Relaxed structures from a DFT study of these cases:
- a Si dangling bond (backed by two Si and one Ge) with N in place of the Si near the interface of SiO2 on Si0.5Ge0.5(001) strained to Si
- a Si dangling bond (backed by two Si and one Ge) near the interface of SiO2 on Si0.5Ge0.5(001) strained to Si

They can include metastable forms and reference structures, such as a clean host or a free molecule. Learned potentials proposed many of the starting structures, and made any amorphous part.

A periodic cell (Ge44H5NO69Si88, charge +1, net moment 1 μB), relaxed in HSE06:
207
Lattice="10.8886 0 0 0 10.8886 0 0.5626 0.159 30.5215" pbc="T T T"
O 0.177 0.044 0
O 2.95 8.118 0.168
O 8.328 2.776 0.307
Si 1.248 1.134 0.611
Si 4.387 4.147 0.616
Si 1.736 7.072 0.573
Si 4.069 9.254 0.59
Si 7.291 1.577 0.763
Si 9.367 3.955 0.821
Si 8.919 8.848 0.881
N 7.733 7.513 1.226
Si 2.848 5.415 1.884
Si 8.285 5.9 1.892
Ge 0.127 8.189 1.944
Ge 5.944 8.177 1.871
Si 2.847 10.843 1.945
Ge 5.721 2.828 2.049
Ge 0.12 2.702 2.071
Si 8.275 10.805 2.102
Ge 4.338 6.782 3.23
Ge 4.219 1.391 3.324
Si 7.058 4.316 3.338
Si 1.569 4.078 3.364
Si 1.503 9.551 3.366
Ge 9.675 1.288 3.469
Ge 9.777 6.793 3.485
Si 6.932 9.582 3.525
Si 8.353 2.84 4.73
Si 2.944 8.195 4.666
Si 2.908 2.764 4.775
Ge 5.597 5.447 4.825
Si 8.363 8.215 4.82
Ge 5.525 0.029 4.856
Ge 0.226 5.363 4.856
Ge 0.178 10.829 4.882
Ge 1.571 1.386 6.204
Ge 7.003 1.447 6.155
Si 4.222 4.093 6.204
Si 9.68 4.061 6.225
Ge 1.636 6.826 6.156
Ge 7.007 6.84 6.214
Si 4.168 9.521 6.196
Si 9.658 9.524 6.259
Ge 5.623 2.786 7.625
Si 2.908 5.435 7.626
Si 8.334 5.413 7.605
Ge 0.206 8.181 7.606
Ge 5.595 8.228 7.62
Si 2.862 10.86 7.62
Si 8.314 10.914 7.606
Ge 0.172 2.743 7.651
Ge 4.215 1.373 8.983
Si 1.57 4.095 9.02
Si 7.013 4.106 9.037
Ge 4.231 6.823 9.047
Ge 9.689 6.783 8.994
Si 1.54 9.535 9.033
Si 6.974 9.58 9.011
Ge 9.651 1.364 9.057
Si 2.911 2.759 10.425
Ge 11.063 5.4 10.441
Si 8.326 8.191 10.361
Ge 5.58 10.908 10.437
Si 8.322 2.769 10.472
Ge 5.631 5.428 10.462
Si 2.876 8.219 10.453
Ge 11.044 10.848 10.467
Ge 1.586 1.368 11.83
Si 4.241 4.083 11.848
Ge 1.562 6.79 11.844
Ge 7.034 6.835 11.844
Si 9.614 9.489 11.801
Si 4.191 9.589 11.84
Ge 6.932 1.417 11.873
Si 9.683 4.086 11.865
Ge 11.088 2.738 13.25
Ge 10.971 8.129 13.213
Ge 5.602 8.255 13.191
Si 8.24 10.807 13.169
Si 2.935 5.42 13.252
Si 8.362 5.432 13.276
Si 2.885 10.901 13.316
Ge 5.57 2.807 13.374
Ge 9.625 1.259 14.49
Si 1.61 4.081 14.638
Ge 4.284 6.862 14.622
Si 1.48 9.46 14.551
Si 7.034 4.167 14.73
Si 6.93 9.545 14.664
Ge 4.181 1.404 14.823
Ge 9.65 6.79 14.761
Si 8.387 2.668 15.948
Si 10.945 10.727 15.861
Si 2.816 8.178 15.97
Ge 11.146 5.388 16.076
Ge 5.831 5.723 16.122
Si 8.257 8.232 16.087
Si 3.019 3 16.223
Ge 5.631 10.888 16.172
O 1.073 0.88 16.602
Si 10.088 3.615 17.229
Si 7.33 1.175 17.409
Si 4.239 4.605 17.352
Si 1.837 6.585 17.395
Si 3.997 9.605 17.364
Si 9.441 9.749 17.357
Si 0.802 2.004 17.737
O 2.292 2.66 17.701
Ge 6.951 7.178 17.799
O 3.08 5.644 17.893
O 8.428 10.939 17.885
H 3.08 10.568 18.031
O 5.034 3.976 18.619
H 9.643 4.039 18.566
O 6.82 2.019 18.703
O 1.106 7.201 18.706
O 10.005 8.95 18.669
Si 5.346 8.562 18.916
O 11.216 1.233 19.072
Si 6.332 3.403 19.384
O 7.561 4.47 19.415
O 9.601 6.427 19.496
Si 10.645 7.677 19.451
Si 8.029 6.013 19.684
O 5.949 9.855 19.742
O 4.76 7.544 20.061
Si 10.93 1.265 20.663
O 5.849 3.107 20.877
O 11.062 8.174 20.928
O 9.343 1.214 21.029
O 0.68 2.64 21.181
Si 5.647 10.428 21.235
O 4.641 0.798 21.265
O 7.752 6.276 21.269
O 0.702 10.804 21.283
O 3.263 2.997 21.515
Si 4.711 2.348 21.732
Si 4.579 7.69 21.672
O 7.04 10.935 21.848
Si 10.925 9.459 21.901
O 1.602 4.993 21.953
O 3.058 7.287 22.029
Si 8.596 0.274 22.131
Si 1.793 3.372 22.085
O 4.947 9.222 22.066
O 9.34 9.726 22.114
O 5.549 6.706 22.493
Si 7.02 6.091 22.71
Si 2.345 6.103 22.866
O 6.938 4.544 23.192
O 5.201 2.502 23.265
O 0.731 9.169 23.319
O 8.75 0.946 23.584
O 1.539 2.823 23.577
O 3.488 5.281 23.66
O 7.751 6.924 23.887
O 1.367 6.732 23.977
Si 6.169 3.465 24.134
H 1.956 3.252 24.329
Si 0.656 8.08 24.504
O 10.032 7.71 24.849
Si 8.082 1.182 25.027
O 7.182 2.524 24.966
O 5.272 4.273 25.215
Si 3.884 5.086 25.199
Si 8.586 7.171 25.247
O 7.186 10.761 25.419
O 2.657 4.189 25.802
O 1.351 8.671 25.821
O 4.046 6.513 25.924
O 9.29 1.423 26.077
O 8.708 5.76 26.056
O 7.918 8.315 26.188
O 5.407 8.825 26.279
Si 6.873 9.528 26.43
H 2.691 10.645 26.658
O 0.755 2.581 26.828
Si 4.528 7.643 26.979
Si 2.042 3.509 27.137
Si 2.059 9.391 27.079
Si 10.122 2.149 27.249
Si 9.012 5.162 27.53
O 9.363 3.565 27.581
O 3.214 8.356 27.612
O 3.224 2.621 27.775
O 6.965 10.192 27.915
O 5.409 4.172 27.971
O 1.696 4.717 28.141
O 10.278 6.015 28.123
O 5.436 6.854 28.083
O 0.95 9.745 28.226
O 5.449 1.489 28.295
O 10.239 1.015 28.436
O 7.693 5.434 28.432
Si 4.629 2.858 28.52
Si 6.097 5.486 28.648
Si 6.225 0.251 28.989
Si 0.642 5.535 29.032
Si 10.837 10.574 29.196
O 1.479 6.711 29.767
O 9.729 9.526 29.829
O 5.164 10.212 29.796
O 7.303 0.929 29.982
H 2.38 1.985 29.974
O 4.357 3.184 30.093
O 10.896 4.525 30.108
O 5.807 5.397 30.25
